* gas-phase dissociative electron attachment e⁻ + SiMe3(iPr) → SiMe2(iPr)⁻ + CH3: ωB97M-V//ωB97X-D3(BJ) (remark: not checked against measurements) thermodynamic energy threshold E_thr at 0 K 2.98 eV
* monoclinic NbTe2 [C2/m], r2SCAN structure, axes b < c < a: HSE06 (remark: without dispersion, so weakly bound layers or chains may lie too far apart) ρλ product (constant mean free path, from the direction-averaged conductivity) 41.8 ×10⁻¹⁶ Ω m²
* CoSi2 [No. 225], fluorite-type structure, under a constant hydrostatic tension of 2 GPa, in tension along [100], other stresses relaxed, stress and strain counted from the hydrostatic state: RPBE (remark: past the first instability in r2SCAN) true tensile stress σ at ε = 30% 24.8 GPa, true tensile stress σ at ε = 32.5% 26.6 GPa, true tensile stress σ at ε = 35% 28.1 GPa, true tensile stress σ at ε = 37.5% 29.3 GPa, true tensile stress σ at ε = 40% 30.3 GPa, true tensile stress σ at ε = 42.5% 31.2 GPa
* GaAs (F-43m) with Ge on 3.12% of the Ga sites (6.9×10²⁰ cm⁻³), periodic array of neutral dopants, at the undoped r2SCAN lattice: r2SCAN (remark: not checked against measurements; rough, as the carriers share unlike valleys) theoretical band gap change due to dopant-induced lattice strain alone -0.047 eV
* amorphous Si3N4 with 4.3×10¹⁴ cm⁻² NH2 and 4.3×10¹⁴ cm⁻² NH, reaction toluidine → C7H8N* + H* (by N-H scission, opening one of the surface's Si-N bonds; toluidine = p-toluidine), 1.16 nm² cell, gas at 10 Pa: transition-state theory on rev-vdW-DF2//r2SCAN+rVV10 (remark: this method missed its lab check on sticking probabilities; its edge-sharing tetrahedra may be unusually reactive; one patch of a glass that a learned potential made; the slab has a lower form) base-10 logarithm of the per-site net rate in s⁻¹ at 150 °C, assuming no competing reactions -10.5, base-10 logarithm of the per-site net rate in s⁻¹ at 250 °C, assuming no competing reactions -8.9, base-10 logarithm of the per-site net rate in s⁻¹ at 350 °C, assuming no competing reactions -7.7, base-10 logarithm of the per-site net rate in s⁻¹ at 450 °C, assuming no competing reactions -7.2
* wurtzite CoO(0001) with 5.7 bridging OH per nm² (a model of cobalt's native oxide), reaction SiMe3(NMe2) → SiMe3* + NMe2* (SiMe3(NMe2) = (dimethylamino)trimethylsilane), 1.40 nm² cell: optB88-vdW//r2SCAN+rVV10 (remark: not checked against measurements; this method nearly closes the oxide's gap) energy change of reaction from isolated reactants to adsorbed products -1.07 eV
* w-AlN:B with B at 4.17% of cation sites, (0001) film at -3% biaxial strain, one quasi-random Al46B2N48 cell, single domain: r2SCAN (remark: not checked against measurements) elastic constant C11 478 GPa, elastic constant C12 188 GPa, elastic constant C13 113 GPa, elastic constant C33 477 GPa, elastic constant C44 113 GPa
* amorphous HfO2 with 6.7 OH per 100 Å² of surface, reaction O-H* + Hf(MeCp)2Me(OMe) → O-Hf(MeCp)2(OMe)* + CH4 (Hf(MeCp)2Me(OMe) = methoxo(methyl)bis(methylcyclopentadienyl)hafnium) at a full inhibitor layer of (dimethylamino)trimethylsilane (bound by SiMe3(NMe2) + H* → SiC3H9* + C2H7N; 2.5 per nm²), 1.19 nm² cell: ωB97M-V//r2SCAN+rVV10 (remark: not checked against measurements; a surface atom is drawn up, over an unknown barrier; one patch of a glass that a learned potential made) energy change of reaction from isolated reactants to adsorbed products -0.47 eV, ΔE, separated reactants → separated products -0.56 eV
* polar orthorhombic (Pca21) Hf0.5Zr0.5O2 with Zn on 3.12% of the cation sites and compensating vacancies on 1.56% of the O sites, stress-free, one quasi-random Zr16Hf15ZnO63 cell, uniform polarization reversal through the tetragonal structure: PBEsol (remark: not checked against measurements) transition-state energy for polarization switching, relative to the initial polar state 44.4 meV per formula unit, total energy change on polarization reversal with the dopant configuration frozen 9.2 meV per formula unit, c-axis spontaneous polarization, half the polarization change on switching 50.1 μC/cm2
* amorphous Al2O3 with 7.2 OH per 100 Å² of surface, reaction O-H* + MoO2Cl2 → O-MoO2Cl* + HCl at a full inhibitor layer of ethanethiol (bound by EtSH + OH* → C2H5S* + H2O; 4.5 per nm²), 1.11 nm² cell, gas at 10 Pa: transition-state theory on rev-vdW-DF2//r2SCAN+rVV10 (remark: not checked against measurements; an unconfirmed saddle; one patch of a glass that a learned potential made; the slab has a lower form; with estimated vibrations) base-10 logarithm of the unimolecular rate constant from the adsorbed state in s⁻¹ at 400 °C 2.4
* polar Pca2₁ phase of ZrO2 with 6.25 cat.% Sc and compensating vacancies on 1.56% of O sites, clamped to the polar phase's (111) plane at 0% biaxial strain, in its own lowest orientation, one quasi-random Zr30Sc2O63 cell: PBEsol (remark: not checked against measurements) min(apc, bpc, cpc) 5.053 Å, median of the three pseudocubic lattice parameters 5.081 Å, longest cell edge in the pseudocubic setting 5.244 Å
* Cu native-oxide surrogate, Cu2O(100) with 5.6 bridging OH per square nanometer, reaction Hf(NMe2)4 → Hf(NMe2)3* + NMe2* (Hf(NMe2)4 = tetrakis(dimethylamido)hafnium) at a full inhibitor layer of acetic acid (bound by AcOH + OH* → C2H3O2* + H2O; 5.6 per nm²), 1.43 nm² cell: HSE06-D3(BJ)//r2SCAN+rVV10 (remark: not checked against measurements; a surface atom is drawn up, over an unknown barrier; from a constrained structure, not a true saddle; its electronic state is in doubt) TS energy relative to separated reactants 2.62 eV, transition-state energy relative to the adsorbed state 2.94 eV
* AlAs [F-43m], Sb on Al's site at the intrinsic stacking fault on (111), charge 0: r2SCAN (remark: not checked against measurements) segregation energy at the site closest to the fault plane (negative = bound) -0.220 eV, change in fault energy per 1% of sites, estimated for a dilute random solid solution -4.0 mJ/m²
* YAl3N4 [No. 8], nickel-on-yttrium substitution, an ordered alloy: HSE06 (remark: this method missed its lab check on levels) ZPL position for electron capture by a center of charge 0 1.91 eV, E_rel (e⁻ capture at q = 0) 0.63 eV, mean phonon energy Eph for capture of an electron by the 0 charge state 83 meV, S (Huang–Rhys, lower bound) for e⁻ capture at q = 0 7.7, classical barrier for electron capture by multiphonon emission at a center of charge 0 0.65 eV, Eem (radiative e⁻ capture, initial charge 0) 1.28 eV
* bare Ru(0001) versus methylated amorphous SiO2 (a model of SiOCH), with 2.8 Si-CH3 and 1.4 OH per nm², initial uptake of bis(ethylcyclopentadienyl)ruthenium after the inhibitor benzaldehyde (100 Pa; a full layer wherever it stays), precursor at 10 Pa: transition-state theory on r2SCAN+rVV10 (no better than guessing on published processes) (remark: this method missed its lab check on sticking probabilities; first steps on ideal surfaces, not a film's selectivity; one patch of a glass that a learned potential made; the limits are for a further step that takes 1 s or no time; the slab may have a lower form; this approach missed its lab check on selectivity; uptake on Ru(0001) is rough; uptake on SiOCH is rough) lower limit of log10 of the uptake-rate ratio Ru(0001)/SiOCH at 150 °C 2.3, upper limit of the common logarithm of the uptake rate on Ru(0001) divided by that on SiOCH, 150 °C 6.2
* one Ni atom on suspended single-layer 1H-MoS2 with a vacancy cluster of one Mo plus its six nearest-neighbour S atoms, where it lands: r2SCAN+rVV10 (remark: this method missed its lab check) atom–sheet distance, measured from the sheet's mid-plane 0.00 Å
* ZnEt2 adsorbed on bare wurtzite ZnO(10-10), coverage 0.54 per nm², intact: r2SCAN+rVV10 (remark: not checked against measurements; at best metastable, as a reacted form is lower in r2SCAN+rVV10) E_ads (negative for stable adsorption) -1.78 eV
* amorphous-phase MgAl2O4, reaction Mg-O + H2O → Mg-OH + H-O of one molecule with one Mg-O bond, at one 2.08 Å bond picked as typical, with the attacked Mg bonded to 5 O, and the leaving O to 1 Al and 3 Mg at angles of 89°, 109° and 128° to the bond: r2SCAN on r2SCAN+rVV10 geometries (remark: barely checked against measurements; a learned potential made the glass; other bonds change too; probably about 0.2 eV too low, to judge by coupled cluster on molecules; the search is unsure in glasses with a metal) ETS (vs. free gas + empty glass) 1.43 eV
* (101) face of α-cristobalite (SiO2) bearing 4.9 OCH3 groups per square nanometer, aniline adsorbed, 1.63 nm² cell, gas at 10 Pa: transition-state theory on ωB97M-V//r2SCAN+rVV10 (remark: not checked against measurements) common logarithm of the fraction of sites occupied by the intact molecule at equilibrium at 250 °C, disregarding reactions -7.4
* rutile GeO2, silicon–hydrogen defect pair (Si_Ge–H_i), charge +1, atom: O with 1 H at 0.99 Å, 2 Ge at 2.02 Å and 1 Si at 2.04 Å, 1.0 Å from the defect: PBEsol ΔSCF on r2SCAN geometries (remark: such values missed their lab check) EB(O 1s) − EB(O 1s, perfect crystal) 2.02 eV
* rock-salt AlN co-doped with 12.5 at.% Ca and 12.5 at.% Ge (cation basis), stress-free, one quasi-random Al36Ca6Ge6N48 cell: HSE06 on r2SCAN+rVV10 geometries (remark: this method missed its lab check) theoretical electronic band gap (counting any defect levels) 2.8 eV
* bare (111)-oriented iridium surface, C atom (in C3H9Si; bonded to 3 H and Si; one of 3 alike) of reacted SiHMe3 (split into C3H9Si (on Ir) and H (on Ir)), coverage 0.98 per nm²: r2SCAN ΔSCF on r2SCAN+rVV10 geometries (remark: not checked against measurements; other products may be lower) core-level C 1s binding-energy shift (relative to C bonded to 3 H and Si in gaseous SiHMe3, after adding the adsorbate-free surface's work function) -1.41 eV, initial-state part of the C 1s shift (relative to C bonded to 3 H and Si in gaseous SiHMe3, after adding the adsorbate-free surface's work function) 0.68 eV, final-state (screening) part of the C 1s shift (relative to C bonded to 3 H and Si in gaseous SiHMe3, after adding the adsorbate-free surface's work function) -2.09 eV
* interstitial H near the interface of amorphous Al2O3 on β-Ga2O3(-201), 5.3 Å into the amorphous Al2O3 from interface 1, bonded to 1 O at charge +1, bonded to 2 Al at charge -1, Fermi level at the VBM of β-Ga2O3, against H2 molecules: HISS (remark: one site in one model; not checked against measurements) formation energy (q = +1) -4.65 eV, formation energy (q = 0) 2.62 eV, formation energy (q = -1) 5.78 eV
* C2/m β-Ga2O3 as a free-standing (100) film of 4 cation layers, indexed on a 12.2 × 3.0 × 5.8 Å cell, bare: r2SCAN+rVV10 (remark: not checked against measurements; the k-mesh can miss a band edge) electron affinity from the bulk CBM, averaged over both surfaces 4.41 eV
* bond-cleaving attack of water, assisted by ethylenediamine (en), on the Si–N bond of the Si3N4 cluster model Si(NHSiH3)2F-NHSiH3 in the aqueous phase, 3 further explicit waters, etchant at 1 mol/L, associative path: LC-ωPBE-D3(BJ)/SMD//B3LYP-D4 (remark: this method missed its lab check; the change with temperature is unreliable; ωB97M-V's Si-N barriers are far below those from measured etch rates) log10 of the Eyring rate constant per bond (s⁻¹) at 80 °C and 1 M etchant 3.9
* Si–N bond scission by N(CH3)4⁺/OH⁻ in water for the SiF3-NHSiH3 cluster model of silicon nitride, 3 further explicit waters, etchant at 1 mol/L, its parts already together, associative path: ωB97M-V/C-PCM//B3LYP-D4 (remark: this method missed its lab check; ωB97M-V's Si-N barriers are far below those from measured etch rates) Gibbs free energy barrier at 25 °C (largest rise from the reactants or any preceding minimum) 65.9 kJ mol⁻¹, log10 of the Eyring rate constant per bond (s⁻¹) at 25 °C and 1 M preassociated etchant 1.2
* octafluorocyclobutane adsorbed on bare bixbyite In2O3(111), coverage 0.56 per nm², intact: HSE06-D3//r2SCAN+rVV10 (remark: not checked against measurements) E_ads (negative for stable adsorption) -0.47 eV
* doubly H-occupied O vacancy in amorphous gallium zinc oxide (Ga/Zn = 2/1), mean over sites: HISS + transition-state theory with r2SCAN prefactors (remark: a learned potential made the glass; not checked against measurements) log10(Γ/s⁻¹) of the minimum-barrier 2 H(metal) → H(metal) + hydroxyl transition, q = 0, T = 100 °C -12.1, log10(Γ/s⁻¹) of the minimum-barrier 2 H(metal) → H(metal) + hydroxyl transition, q = 0, T = 250 °C -4.8, log10(Γ/s⁻¹) of the minimum-barrier 2 H(metal) → H(metal) + hydroxyl transition, q = 0, T = 400 °C -0.7
* the aqueous oxidation of the Si-Si bond of Si(SiH3)3-SiH3 (a cluster model of silicon) by HO2⁻, 3 further explicit waters, etchant at 1 mol/L, an alternative to the lowest path found, multistep oxidation: r2SCAN-D4/SMD//B3LYP-D4 (remark: this method missed its lab check; a structure keeps a stray imaginary mode) Gibbs free energy barrier at 25 °C (largest rise from the reactants or any preceding minimum) 35.4 kJ mol⁻¹
* dication [In(NCS)(H2O)5]²⁺ in water, octahedral, singlet, ligand bound by 1 N; ligand, in any protonation state: thiocyanate: B3LYP-D4/C-PCM with no outer waters In–N(ligand) distance 2.094 Å, shortest indium–water bond length 2.218 Å, maximum In–O(water) bond length 2.225 Å
* Nb3B4 [No. 71]: rev-vdW-DF2 (remark: not checked against measurements) enthalpy of formation -0.8 eV/atom
* XeF2/TiN(111) (Ti-terminated, clean), coverage 1.08 per nm², reacted: split into Xe (on Ti) and 2 × F (on Ti), 2 Xe-F bonds opened: r2SCAN+rVV10 (remark: the slab's magnetism is unchecked; the slab's magnetism is probably much exaggerated) minimum Xe-Ti distance between adsorbate Xe and surface Ti 3.21 Å, minimum F-Ti distance between adsorbate F and surface Ti 2.13 Å